Computed values

InGaZnO4 in P2/m, vacancy of Zn, Ga and Zn ordered in rows, charge -1, spin 1/2, about Cs symmetry, nucleus: O with 1 Zn at 2.02 Å and 3 In at 2.15 to 2.19 Å, 2.71 Å from the atom with the most spin; PBEsol on HSE06 geometries (remark: this charge is never the stable one; the sign means little, as η is near 1); quadrupole coupling eQVzz/h of ¹⁷O 0.61 MHz
α-quartz SiO₂, pair made of Si-site P and Si-site P, charge +1, spin 1/2, about C1 symmetry, nucleus: O with 1 P at 1.56 Å and 1 Si at 1.65 Å, 1.56 Å from the atom with the most spin; r2SCAN on HSE06 geometries (remark: this charge is never the stable one); quadrupole coupling eQVzz/h of ¹⁷O -7.54 MHz; net spin on the atom (in its Voronoi cell) 0.040 electrons
HfSiO4 in I41/amd, vacancy of O, charge -1, spin 1/2, about Cs symmetry, nucleus: O with 1 Si at 1.69 Å and 2 Hf at 2.09 to 2.23 Å, 3.94 Å from the atom with the most spin, mean of 2 alike; PBEsol on HSE06 geometries (remark: this charge is never the stable one; the sign means little, as η is near 1); quadrupole coupling eQVzz/h of ¹⁷O 2.54 MHz
baddeleyite (ZrO₂), Zr-site Cu, charge +2, spin 3/2, about C1 symmetry, nucleus: O with 1 Cu at 1.84 Å and 2 Zr at 2.36 to 2.42 Å, with the most spin; r2SCAN on HSE06 geometries (remark: a lower, rearranged state exists; the ground state is unsure); quadrupole coupling eQVzz/h of ¹⁷O -10.1 MHz; net spin on the atom (in its Voronoi cell) 0.797 electrons
α-Al2O3 in R-3c, P on Al's site, charge -3, spin 1/2, about C1 symmetry, nucleus: O with 3 Al at 1.82 to 1.87 Å and 1 P at 1.87 Å, 1.87 Å from the atom with the most spin; r2SCAN on HSE06 geometries (remark: this charge is never the stable one); quadrupole coupling eQVzz/h of ¹⁷O 1.57 MHz; net spin on the atom (in its Voronoi cell) 0.079 electrons
monoclinic HfO₂, Hf-site Co, charge -2, spin 3/2, about C1 symmetry, nucleus: O with 3 Hf at 2.09 to 2.17 Å and 1 Co at 2.29 Å, 2.29 Å from the atom with the most spin; r2SCAN on HSE06 geometries; quadrupole coupling eQVzz/h of ¹⁷O -0.93 MHz; net spin on the atom (in its Voronoi cell) 0.026 electrons
ordered Hf₀.₅Zr₀.₅O₂ in No. 7, Hf-site Fe, polar orthorhombic phase, Hf and Zr in alternate (001) planes, charge +2, spin 2, about C1 symmetry, nucleus: O with 1 Fe at 1.88 Å, 1 Hf at 2.16 Å and 1 Zr at 2.33 Å, 1.88 Å from the atom with the most spin; PBEsol on HSE06 geometries (remark: a lower, rearranged state exists; the ground state is unsure; the sign means little, as η is near 1); quadrupole coupling eQVzz/h of ¹⁷O 5.10 MHz
C-type Y₂O₃, Y vacancy defect, charge 0, spin 1/2, on the Y site with 6 O at a mean 2.28 Å, about C2 symmetry, nucleus: O with 1 O at 1.32 Å and 2 Y at 2.57 to 2.61 Å, with the most spin, mean of 2 alike; PBEsol on HSE06 geometries (remark: the sign means little, as η is near 1); quadrupole coupling eQVzz/h of ¹⁷O 13.8 MHz